Computed values

Formula	Space group	System	Method	Remark	Result	expt.
ScRh4Ga3(10-10) slab	R-3m, rhombohedral	3.7 Å thick film	HSE06	-	theoretical electronic band gap 0.00 eV	-
delafossite PdCoO2	-	substitutional W on the Co site (W_Co), x_W = 25%	r2SCAN	-	DOS near EF (about ±0.4 eV) 0.536 states/eV per atom	-
LaTaO4(110) slab	Cmc21, orthorhombic	11.4 Å thick film	GAM	doubtful: it includes the strain energy of another functional's geometry	E_surf 0.65 J m⁻²	-
InAlS2	I4/mcm, tetragonal	neutral vacancy on the S sublattice (V_S), 32-atom supercell	HSE06	-	DOS near EF (about ±0.4 eV) 0.046 states/eV per atom	-
Ti6GaC	R-3, rhombohedral	-	HISS	-	theoretical electronic band gap 0.00 eV	-
MgCd2O3	Cmc21	(100) surface, 15.8 Å film	LDA	doubtful: it includes the strain energy of another functional's geometry	E_surf 1.10 J m⁻²	-
Ag2RhBr6	P-31m, trigonal	-	HSE06+D3(BJ)	-	theoretical electronic band gap 0.00 eV	-
ZrTi2SnSe8	-	two-dimensional structure	LAK	-	conduction band minimum below the vacuum level 5.63 eV	-
SrMgPtGa2	Imm2	(100) surface, 6.5 Å film	PBEsol	-	vacuum work function 3.52 eV	-
Pt3Ni5GeSi3	Pm	neutral Si vacancy (next to 6 Ni and 3 Pt), 24-atom cell, from the pure elements	HSE06	doubtful: it includes the strain energy of another functional's geometry	E_f 3.09 eV	-
HfCoSi2(001) slab	Cmcm, orthorhombic	13.6 Å thick film	GAM	-	vacuum work function 4.36 eV	-
BaMnGa2Ge	P2/m, monoclinic	substitutional As on the Ge site (As_Ge), 1 of 6 replaced	r2SCAN	-	lattice parameter along the a axis 4.645 Å; lattice constant b 4.735 Å; lattice constant c 4.735 Å; average distance from the dopant site to its 2 nearest neighbors 2.341 Å; relative change in mean atomic volume 0.081 %	-
Al7P3As4	R3m, rhombohedral	neutral Al-on-As antisite defect (Al_As) (site 2 of 4), 56-atom supercell	r2SCAN	doubtful	net spin magnetic moment per cell 0.222 μ_B; maximum spin magnetic moment on a single atom 0.039 μ_B	-
Mo3Co5	Cmmm, orthorhombic	-	PET-OMat-S (machine-learned potential)	-	compression modulus 235 GPa	-
La2PtN2	I4/mmm	(110) surface, 10.5 Å film	HSE06	-	theoretical Eg (direct) 0.389 eV	-
LiMgCl2Br(001) slab	P21/m, monoclinic	9.0 Å thick film	HSE06	-	theoretical Eg (direct) 5.868 eV	-
SrMgZn	-	(001)-oriented slab, ~8 Å thick, indexed on the ordered crystal's axes, outermost Sr replaced by Ba	optPBE-vdW	-	theoretical electronic band gap 0.00 eV	-
PdNiCu2	R-3m	(11-20) surface, 6.5 Å film	v2-sregTM	doubtful	vacuum work function 4.68 eV	-
TaSnPtS6	Cm, monoclinic	two-dimensional structure, N = 2 layers	r2SCAN	-	vacuum work function 5.32 eV	-
GeTe	P3m1, trigonal	two-dimensional structure, N = 3 layers	vdW-DF-C09	doubtful	vacuum work function 4.67 eV	GeTe (R3m): work function = 4.8 eV (2e+20 carriers per cm³, p-type, from Al-Al2O3-GeTe junction, tunnelling)
Zn3Se2Te	Cc	(010) surface, 12.3 Å film	r²SCAN+D4	-	E_surf 0.45 J m⁻²	-
Hf8Ti4OsRu3	I4/mmm	-	r2SCAN	-	DOS near EF (about ±0.4 eV) 1.049 states/eV per atom	-
Mo5S3Se7	Cm	sheet, 1 layer	r2SCAN	doubtful	conduction band minimum below the vacuum level 4.13 eV	-
InSbSSe2	P3m1, trigonal	two-dimensional structure, 1 layer thick	HLE17	doubtful	ionization potential (IP) 6.90 eV	-
half-Heusler MgPdSb(110) slab	F-43m, cubic	6.6 Å thick film	LDA	-	vacuum work function 4.57 eV	-
Mg3Pd2Ag3	P-62m, hexagonal	-	LDA	-	DOS near EF (about ±0.4 eV) 0.325 states/eV per atom	-
MgCdHf2Ti2O10	Cm, monoclinic	-	HSE06	-	photon energy at which the absorption coefficient reaches 10 μm⁻¹ 5.069 eV; optical reflectivity at a wavelength of 589 nm 11.34 %; refractive index at 589 nm 2.015; k at 589 nm 0.000; refractive index at 193 nm 2.088; k at 193 nm 0.677	-
Na2LiRhH6	Fm-3m, cubic	neutral vacancy on the Li sublattice (V_Li), 40-atom supercell	WC	-	net spin magnetic moment per cell 1 μ_B; maximum spin magnetic moment on a single atom 0.067 μ_B	-
cubic CaAuBi(110) slab	-	4.8 Å thick film	HSE12s	doubtful: the gap is so narrow that the bands may be crossed or inverted	theoretical electronic band gap 0.12 eV	-
SrCaCuGe2Si	Fmmm, orthorhombic	neutral vacancy on the Sr sublattice (V_Sr), 24-atom host supercell, chemical potentials taken from the elemental phases	PBEsol	-	E_f 3.44 eV	-
CaLa2CBi	P4/mmm, tetragonal	-	HISS	-	DOS near EF (about ±0.4 eV) 0.366 states/eV per atom; polycrystalline shear modulus in the Voigt-Reuss-Hill approximation 45.81 GPa; VRH Young's modulus 110.6 GPa; stiffness matrix element C11 141.5 GPa; stiffness matrix element C12 23.13 GPa; stiffness matrix element C13 30.91 GPa	-
Ta5Te2	I4/mmm, tetragonal	two-dimensional structure, 1 layer thick	r²SCAN+D3(BJ)	-	vacuum work function 3.82 eV	-